First-principles data

1. Pt2Mo-type VNi₂ in Immm: r2SCAN meta-GGA Debye temperature derived from elastic moduli 501.8 K
2. Pd2AlGa in P4/mmm, 1 + 1 superlattice: rev-vdW-DF2 Debye temperature derived from elastic moduli 257.7 K
3. LaAg₂AlPb in I4mm, 1/1 SL: PET-OMat-S (machine-learned potential) Debye temperature derived from elastic moduli 200.4 K
4. Ti2Ta2C3 in C2/m: PET-OMAD-S (machine-learned potential) Debye temperature derived from elastic moduli 535.5 K